Q: What does r2SCAN meta-GGA give for Fe3Ir8 in C2/m?
A: The formation energy per atom is -0.10 eV per atom.